Within r²SCAN+D3(BJ), BiSbSeS2 (R3m) (remark: doubtful: it includes the strain energy of another functional's geometry) is found to have an E_f of -0.4 eV atom⁻¹.

Within DFT-LDA, K3SO2 (P3) is found to have an E_f of -1.4 eV atom⁻¹.

Within DFT-LDA, a 2D sheet of VSn2SSe5 (Cm) (2 ML) is found to have a calculated VBM–CBM gap of 0.0 eV.

Within DFT-LDA, a neutral vacant silicon site (next to 3 C) in Si2CGe (P3m1) (cell size N_atoms = 32) (remark: doubtful) is found to have a density of electronic states g(E) within roughly 0.4 eV on either side of the Fermi level of 0.146 states/eV per atom.